r2SCAN-D4//ωB97X-D3(BJ) run on gas-phase dissociative electron attachment e⁻ + GeMe4 → GeMe3 + CH3⁻ (remark: not checked against measurements) finished: thermochemical reaction threshold ΔE(0 K) = 3.30 eV
RPBE on r2SCAN+rVV10 geometries run on short-circuited Pd(001)/PbTiO3(001)/Pd(001) capacitor with a tetragonal P4mm film, 17 cation planes thick, ending in PbO, fcc Pd strained to fit the film, abrupt single-domain model (remark: not checked against measurements) finished: out-of-plane electric field in the film (negative when opposite to the polarization) = -2.2 MV/cm
rev-vdW-DF2 run on reaction O2* → 2 O* on Sc/Si-terminated ScSi(010) (axes c < a < b) (remark: the program warned about an electronic state; it probably has a faster way to split) finished: breaking O–O bond length in the transition state = 1.57 Å, rigid-slab imaginary frequency at the first-order saddle point, given as a positive number = 177 1/cm, net Bader charge of the adsorbate at the transition state = -1.46 e, ZPE correction to Ea,fwd = -0.05 eV
r2SCAN meta-GGA run on amorphous In-Ga-Zn-O (In:Ga:Zn = 4:1:1), H atom (of a hydroxyl; nearest O at 1.007 and 1.66 Å; its O has In at 2.22 Å (which has 6 O), In at 2.28 Å (5 O), In at 2.30 Å (5 O)) at interstitial H (charge +1; as a hydroxyl; nearest metals In at 2.7 Å, Ga at 2.7 Å, In at 2.7 Å, In at 2.8 Å and In at 2.9 Å) (remark: such values missed their lab check, which had only other elements; a learned potential made the glass) finished: C_Q(²H) = 0.178 MHz, electric field gradient asymmetry parameter = 0.04
ωB97M-V//ωB97X-D3(BJ) run on gas-phase reaction Ru(C2H5)Cp(CO)2 + SiF(OSiH3)3 → RuCpF(CO)2 + Si(OSiH3)3(CH2CH3), second reactant: a molecular model of a fluoride; surface modeled: silica finished: Eckart-barrier tunneling enhancement factor at the highest saddle point at 100 °C = 1, Eckart-barrier tunneling enhancement factor at the highest saddle point at 200 °C = 1, Eckart-barrier tunneling enhancement factor at the highest saddle point at 300 °C = 1, Eckart-barrier tunneling enhancement factor at the highest saddle point at 400 °C = 1
HSE06-D3(BJ)//r2SCAN+rVV10 run on Si(001)-(2×1):Cl at an in-plane strain of +1.5%, reaction GeH4(g) + Cl* → H* + GeH3Cl(g) (exchange with a surface group; the two bonds swap partners) at a surface Si atom, periodic surface cell, 2.44 nm² (remark: not checked against measurements) finished: forward reaction barrier from the adsorbed state = 1.54 eV, transition-state energy relative to the separated reactants = 1.35 eV, reverse barrier from the adsorbed products = 1.26 eV, overall activation energy, largest rise from any state to a later one, with desorption included = 1.54 eV
HSE06 hybrid DFT run on ZrO2 in the polar orthorhombic Pca2_1 structure with La replacing 12.5% and Ge replacing 6.25% of the cations, charge-balanced by vacancies on 3.12% of the O sites, 0 GPa, Zr26La4Ge2O62 quasirandom supercell, single configuration (remark: not checked against measurements; the polar phase is strongly distorted; a more distorted form of the stress-free polar phase is lower) finished: unit-cell parameter a = 5.340 Å, b lattice parameter = 5.138 Å, unit-cell parameter c = 5.161 Å
r2SCAN meta-GGA run on P solute at the (10-12)[1-210] symmetrical tilt grain boundary in hcp Ru, most favorable segregation site, 1 solute per 0.69 nm² finished: nearest Ru neighbor distance of the P solute = 2.47 Å, Q_Bader(P solute) = -0.33 e, V_Vor(P solute) = 12.4 Å3
ωB97X-D3(BJ) run on transition state of the gas-phase oxidative addition Rh(acac) + NH3 → RhH(acac)(NH2), singlet path; acac: acetylacetonate finished: absolute frequency of the imaginary mode = 936 1/cm, Hirshfeld charge of the first reactant fragment = 0.15 e
r2SCAN meta-GGA run on extra H atom at an interstitial site near the amorphous HfO2/amorphous InGaZnO4 interface, on the a-HfO2 side, 5.6 Å from interface 2, bonds: 1 O at charge +1, 2 Hf at charge -1 (remark: one site in one model; shallow levels aren't counted) finished: only stable charge state within the gap of amorphous InGaZnO4 = 1 e
PBEsol on HSE06 geometries run on beta-silicon nitride, Ta in an interstitial position, charge +3, spin 1, about S6 symmetry, nucleus: Si with 4 N at 1.69 to 1.78 Å, 2.86 Å from the atom with the most spin, mean of 6 alike (remark: the isotropic part lacks core polarization) finished: isotropic hyperfine interaction with the ²⁹Si nucleus = -4.69 MHz, ²⁹Si dipolar hyperfine coupling T (A∥ = a_iso + 2T) = -0.53 MHz
a collision-limit estimate on ωB97M(2)//PBE0-D3(BJ) run on the gas-phase reaction ZrCl(OH)3 → Zr(OH)3 + Cl (remark: not checked against measurements) finished: upper limit of log10 k∞ (k∞ in s⁻¹) at 200 °C = -38.2, upper limit of log10 k∞ (k∞ in s⁻¹) at 300 °C = -28.8, upper limit of log10 k∞ (k∞ in s⁻¹) at 400 °C = -22.2
HSE06 on r2SCAN+rVV10 geometries run on P21/c monoclinic phase of Hf0.5Zr0.5O2 with Ga dopants at 6.25% of cation sites and charge-neutralizing O vacancies at 1.56% of sites, +1% biaxial strain relative to the polar phase's (001) plane, lowest-energy orientation for this phase, one Hf15Zr15Ga2O63 SQS cell (remark: not checked against measurements) finished: HOMO energy relative to the polar Pca2_1 film, anion-aligned = 0.11 eV, anion-aligned conduction band edge, with the polar Pca21 film's conduction band edge as zero = 0.38 eV
r2SCAN meta-GGA run on Mg segregated at the Σ9 (221)[1-10] symmetric tilt grain boundary in bcc Mo, 1 solute atom per 0.89 nm² (remark: not checked against measurements) finished: surface segregation energy from a substitutional site in bulk Mo, solute left at its as-cleaved site (negative if bound) = -1.44 eV
ωB97M-V//ωB97X-D3(BJ) run on gas-phase dissociation HfMeF3⁺ → HfMeF2⁺ + F (remark: not checked against measurements) finished: energy of dissociation at 0 K = 4.35 eV
r2SCAN+rVV10 run on wurtzite GaN co-doped with Zn (8.33% of cation sites) and Si (8.33% of cation sites), (0001) film, εxx = εyy = +2%, single SQS cell (Ga40Zn4Si4N48) finished: mean Z* of N normal to the c axis = -2.66 e, average Born effective charge of N along the c axis = -2.77 e
r2SCAN+rVV10 run on α-cristobalite SiO2(101) slab terminated by 4.9 single Si–OH groups per nm² of surface, etch step (*O)3SiH + HF(g) → (*O)2SiHF + *OH (HF breaking the Si-O back bond), supercell cross-section 1.63 nm² finished: Si-F distance at the transition state (a bond that the reaction forms) = 1.91 Å, O-H distance at the transition state (a bond that the reaction forms) = 1.10 Å, scissile F–H bond length in the transition structure = 1.29 Å, scissile Si–O bond length in the transition structure = 1.79 Å, TS imag. freq. (lower limit) = 524 1/cm
rev-vdW-DF2//r2SCAN+rVV10 run on fluorinated wurtzite ZnO (10-10) surface with an F coverage of 11.9 nm⁻², reaction Zn(DME)* + 2 F* → Zn vacancy + ZnF2(DME)(g) (DME = 1,2-dimethoxyethane) at a top Zn atom (originally bonded to 4 F and 1 O), 1.34 nm^2 surface supercell (remark: not checked against measurements; the surface is metastable, as it has a lower form) finished: energy required for desorption of the etch product = 2.42 eV
transition-state theory on CCSD(T)//PBE0-D3(BJ) run on the gas-phase reaction PMe3 + NH3 → PMe2(NH2) + CH4 (remark: not checked against measurements; the barrier from the reactants' complex may be much higher) finished: log10 k_eff (s⁻¹) per molecule at 100 Pa co-reactant pressure and 200 °C = -29.0, log10 k_eff (s⁻¹) per molecule at 100 Pa co-reactant pressure and 300 °C = -23.3, log10 k_eff (s⁻¹) per molecule at 100 Pa co-reactant pressure and 400 °C = -19.3
HSE06 on r2SCAN geometries run on a-InZnO (In:Zn = 1:2), Zn atom (bonded to 4 O; 3.13 Å from the defect) at an O vacancy (charge +2; the missing O was bonded to 4 In; nearest metals In at 2.1 Å, In at 2.2 Å, In at 2.4 Å, In at 2.8 Å and Zn at 3.0 Å) (remark: such values missed their lab check; a learned potential made the glass; includes a lasting rearrangement of the glass; the sign means little, as η is near 1) finished: ⁶⁷Zn NMR quadrupolar coupling parameter C_Q = -12.8 MHz
r2SCAN+rVV10 run on alpha-SnO [P4/nmm], As on O's site finished: QTAIM charge of the As atom with the defect in the -1 charge state = -0.84 e
DD-PBE0 run on H_i in a-In-Ga-Zn-O (In:Ga:Zn = 1:2:1) (remark: a learned potential made the glass; not checked against measurements; only 14 of 32 sites gave a value; in r2SCAN it would probably ionise first at some sites; a larger cell would probably lower r2SCAN's barrier at some sites) finished: standard deviation over sites of the lowest single-hop barrier, charge -1, from H on metal to a hydroxyl = 0.34 eV
rev-vdW-DF2 run on the reaction Co(CH3CH(CH2)CH3)Cl* → Co(CH3C(CH2)CH3)Cl* + H* on Al/Co-terminated CoAl(110) (remark: this method puts whole depositions too far uphill; the program warned about an electronic state) finished: reaction energy relative to isolated adsorbed species, without coadsorbate interactions = -0.77 eV
a collision-limit estimate on r2SCAN-D4//PBE0-D3(BJ) run on gas-phase reaction RhCl(CO)2 → Rh(CO)2 + Cl (remark: not checked against measurements) finished: upper limit of log10 k∞ (k∞ in s⁻¹) at 200 °C = -24.2, upper limit of log10 k∞ (k∞ in s⁻¹) at 300 °C = -17.0, upper limit of log10 k∞ (k∞ in s⁻¹) at 400 °C = -11.9
PBE0-D3(BJ)//ωB97X-D3(BJ) run on gas-phase dissociative electron attachment e⁻ + PMe2(NHtBu) → PMe(NHtBu)⁻ + CH3 (remark: not checked against measurements) finished: thermochemical reaction threshold ΔE(0 K) = 2.48 eV
DFT-LDA run on monoclinic P21/c ZrO2 doped with 6.25% Ti on the cation sites, +3% biaxial strain relative to the polar phase's (111) plane, lowest-energy orientation for this phase, one Zr30Ti2O64 SQS cell (remark: not checked against measurements) finished: shortest cell edge in the pseudocubic setting = 4.925 Å, median of the three pseudocubic lattice parameters = 5.087 Å, maximum pseudocubic lattice parameter = 5.300 Å
B2GP-PLYP-D3(BJ)//ωB97X-D3(BJ) run on the gas-phase dissociative ionization e⁻ + MgCl(NH2) → Mg(NH2) + Cl⁺ + 2 e⁻ (remark: not checked against measurements) finished: thermochemical reaction threshold ΔE(0 K) = 17.67 eV
r2SCAN-D4//ωB97X-D3(BJ) run on gas-phase electron-impact dissociative ionization AsH2(SH) + e⁻ → SH⁺ + AsH2 + 2e⁻ (remark: not checked against measurements) finished: thermochemical reaction threshold ΔE(0 K) = 12.87 eV
harmonic transition-state theory on RPBE//rev-vdW-DF2 run on dissociation of adsorbed Co(CH2CHCH2)(CO) into adsorbed Co(CO) and CH2CHCH2 on the Si-terminated CoSi2(111) surface finished: 200 °C forward rate constant, log10(k/s⁻¹) = 10.7, 300 °C forward rate constant, log10(k/s⁻¹) = 11.3, 400 °C forward rate constant, log10(k/s⁻¹) = 11.7, log10 of the reverse rate constant in s⁻¹ at 300 °C, per site at unit coverages = 6.6
dielectric-dependent range-separated hybrid r2SCAN run on free-standing InSe monolayer with C at the In site finished: upper end of the range of stable charges = 1 e, smallest stable q (signed) = -1 e
DFT (PBEsol) run on alpha-Al2O3 [R-3c], In migration by the interstitial mechanism, path: the lowest for long-range travel, charge +3 (remark: not checked against measurements) finished: diffusion barrier = 3.37 eV, migration volume (positive if pressure raises the barrier) = 6.6 Å3, ∂Em/∂ε_biax in the (001) plane, tensile strain positive = 229 meV/%, smallest signed change in migration barrier per unit tensile strain over all orientations, uniaxial stress along [100] = 55 meV/%, highest change in migration barrier per unit tensile strain over all orientations, uniaxial stress along [100] = 109 meV/%
r2SCAN+rVV10 run on amorphous HfO2 network, one Ar atom, TS geometry at one supercell's bottleneck, ringed by 4 Hf and 4 O atoms and centred 2.03 Å from the nearest atom of the empty host, with a closest Ar–O contact of 2.41 Å (remark: a learned potential made the glass; bonds of the glass change; a lower path may be missing) finished: harmonic wavenumber ν̃ of the highest-frequency guest mode in a rigid glass matrix = 350 1/cm, 2nd highest harmonic frequency from the guest-only partial Hessian = 330 1/cm